InGaZnO4 with an amorphous structure, O atom (neighbours Ga at 1.87 Å (which has 4 O), Zn at 1.97 Å (4 O), Zn at 2.18 Å (3 O), In at 2.18 Å (4 O); 2.68 Å from the defect) at an O vacancy holding one H (charge 0; as H on metal; the missing O was bonded to 1 In and 3 Zn; nearest metals Zn at 1.7 Å, Zn at 1.9 Å, Zn at 2.6 Å, In at 2.7 Å and Ga at 3.2 Å) | r²SCAN (remark: a learned potential made the glass; this form is never the stable one in HSE06) | net s spin on the atom (in its PAW sphere): 0.007 electrons | net p spin on the atom (in its PAW sphere): 0.058 electrons